B$_2$H$_6$ on the (001) face of fluorinated monoclinic HfO$_2$ with 7.6 bridging F/nm², non-dissociative adsorption, θ = 0.95 nm⁻² by r²SCAN+rVV10 (remark: one of several forms of this termination; the surface is metastable, as it has a lower form; at best metastable, as a reacted form is lower in r2SCAN+rVV10) → minimum H-Hf distance between adsorbate H and surface Hf 2.25 Å, largest-magnitude change in B-H bond length on adsorption (signed) 0.020 Å